DFT results

BEEF-vdW on rescaled rev-vdW-DF2 geometries gives Ru_Si in MoSi$_{2}$(112) (tetragonal phase, Si termination, depth 4.4 Å) (off-site relaxation of Ru) (remark: the same calculation in rev-vdW-DF2 missed its lab check on pure metals) a reaction energy ΔE for host + Ru(s) → Ru-substituted host + Si(s) of 2.52 eV.
BEEF-vdW on rescaled rev-vdW-DF2 geometries gives Cl in place of one Si atom 5.1 Å below the Si-terminated C49-TiSi2(021) surface (axes a < c < b) (remark: the same calculation in rev-vdW-DF2 missed its lab check on pure metals; the real surface would probably be partly covered by its own adatoms) an E$_{sub}$ (Cl from HCl(g) − ½H$_{2}$(g), Si to Si(s)) of 2.93 eV.
BEEF-vdW on rescaled rev-vdW-DF2 geometries gives As in place of one Rh atom 5.2 Å below the Rh(110) surface (remark: the same calculation in rev-vdW-DF2 missed its lab check on pure metals) an As-on-Rh defect formation energy E$_{f}$ (chemical potentials: gas-phase AsH$_{3}$ − 3/2 H$_{2}$ for As, elemental solid for Rh) of -0.94 eV.
r2SCAN+rVV10 on rescaled rev-vdW-DF2 geometries predicts that Cu in place of one Mo atom in the top plane of the Mo(110) surface (remark: the same calculation in rev-vdW-DF2 missed its lab check on pure metals) has a reaction energy ΔE for host + Cu(s) → Cu-substituted host + Mo(s) of 0.23 eV and an energy of the impurity at this site relative to the same kind of site 4.4 Å deep (negative means more stable here) of -0.94 eV.